{"formula": "germanium disulfide(100) surface", "sg": "#43", "case": "thickness t = 11.9 Å", "xc": "BEEF-vdW", "remark": "doubtful: the cells may differ in a second way, such as a distortion that only some of them made, so their differences needn't come from the stated change", "EA [eV]": 4.71}
{"formula": "Hf2CoNi6", "sg": "#12", "xc": "DFT-r2SCAN", "shortest nearest-neighbor distance [Å]": 2.322}
{"formula": "ZrRhPdAl(100) surface", "sg": "#119", "case": "thickness t = 4.1 Å", "xc": "DFT-r2SCAN", "density of electronic states g(E) within roughly 0.2 eV on either side of the Fermi level [states/eV per atom]": 0.594}
{"formula": "SnNi2Se3", "sg": "P-3m1", "case": "(0001) surface, 5.1 Å film", "xc": "DFT-PBEsol", "surface energy γ [J/m²]": 0.37}
{"formula": "Hf2Ta2C3", "sg": "R3m", "case": "(11-20) surface, 6.4 Å film", "xc": "DFT-r2SCAN", "density of electronic states g(E) within roughly 0.2 eV on either side of the Fermi level [states/eV per atom]": 0.527}
{"formula": "Hg13Bi2Se9Te6", "sg": "#1", "case": "closely spaced dopants", "xc": "DFT (LDA)", "remark": "doubtful: it includes the strain energy of another functional's geometry", "defect pairing energy (negative when pairing is favourable) [eV]": -0.661}
{"formula": "1T-titanium disulfide", "sg": "#164", "case": "germanium-on-titanium substitution (Ge_{Ti}), 1 out of 9", "xc": "r2SCAN+D3(BJ)", "theoretical energy gap between occupied and unoccupied states [eV]": 0.000}
{"formula": "Zn4Sn3SiP8", "sg": "#5", "xc": "LMBJ", "hole effective mass (harmonic mean over directions) [m₀]": 0.288}
{"formula": "Mg4IrCu3", "sg": "#123", "xc": "vdW-DF-cx", "density of electronic states g(E) within roughly 0.4 eV on either side of the Fermi level [states/eV per atom]": 0.373}
{"formula": "γ-TiAl", "sg": "P4/mmm", "case": "Cr substituting for Al, 1 in 16", "xc": "DFT-HSE06", "energy of substitution [eV]": 2.27}
{"formula": "Co4Ni3(0001) surface", "sg": "#176", "case": "thickness t = 9.9 Å", "xc": "HSEsol", "WF [eV]": 4.74}
{"formula": "Mg4CuO5", "sg": "#139", "xc": "r2SCAN+D4", "density of electronic states g(E) within roughly 0.2 eV on either side of the Fermi level [states/eV per atom]": 0.097, "spin polarization near the Fermi level [%]": -96.17, "highest spin magnetic moment among all atomic sites [μB]": 0.650}
{"formula": "B2PSb(11-20) surface", "sg": "#160", "case": "thickness t = 3.5 Å", "xc": "DFT-r2SCAN", "theoretical band-gap energy [eV]": 1.44}
{"formula": "TiRu2NiAl2", "sg": "#99", "case": "hafnium-on-titanium substitution (Hf_{Ti}), 1 out of 4", "xc": "r2SCAN+SOC", "density of electronic states g(E) within roughly 0.4 eV on either side of the Fermi level [states/eV per atom]": 0.379}
{"formula": "Ta2VFe(110) surface", "sg": "#225", "case": "thickness t = 6.5 Å", "xc": "DFT-PBEsol", "density of electronic states g(E) within roughly 0.2 eV on either side of the Fermi level [states/eV per atom]": 1.361}
{"formula": "LaNi2In", "sg": "Pmma", "case": "Pb substituting for In, 1 in 8", "xc": "r2SCAN+rVV10", "energy of substitution [eV]": 0.19}
{"formula": "CdZn2Te3", "sg": "C2221", "case": "B substituting for Zn (site 2 of 2), 1 in 8", "xc": "r2SCAN+D3(BJ)", "theoretical largest energy gap near the Fermi level [eV]": 0.934, "theoretical energy gap between occupied and unoccupied states [eV]": 0.000}
{"formula": "InAl5PAs5", "sg": "#1", "case": "neutral vacant arsenic site (Va_{As}) (site 1 of 5), 36-atom supercell, elemental reference states", "xc": "MACE-MPA-0 (machine-learned potential)", "E_f [eV]": 2.79}
{"formula": "VMo2", "sg": "P21/m", "case": "(001) surface, 14.9 Å film", "xc": "HISS", "WF [eV]": 4.08}
{"formula": "tetragonal YC2", "sg": "I4/mmm", "case": "Nb substituting for Y, 1 in 8", "xc": "DFT-r2SCAN", "energy of substitution [eV]": 2.72}
{"formula": "BaMgCuAs2", "sg": "I-4m2", "case": "Li substituting for Mg, 1 in 5", "xc": "DFT-PBEsol", "density of electronic states g(E) within roughly 0.4 eV on either side of the Fermi level [states/eV per atom]": 0.423}
{"formula": "Ni2Mn3O8", "sg": "#12", "case": "antimony-on-nickel substitution (Sb_{Ni}), 1 out of 8", "xc": "DFT-r2SCAN", "unit-cell edge length a [Å]": 9.530, "unit cell dimension b [Å]": 5.704, "cell parameter along the c axis [Å]": 4.881, "average of the 5 shortest interatomic distances from the doping site [Å]": 2.149, "relative change in volume per atom [%]": 3.811}
{"formula": "CuRuBr6", "sg": "#12", "case": "free-standing 2D crystal, 1-layer slab", "xc": "rVV10", "highest spin magnetic moment among all atomic sites [μB]": 1.227}
{"formula": "Ir2Pt", "sg": "P-3m1", "xc": "OFR2", "density of electronic states g(E) within roughly 0.2 eV on either side of the Fermi level [states/eV per atom]": 1.178, "Fermi-surface average of vF [10⁵ m/s]": 4.830}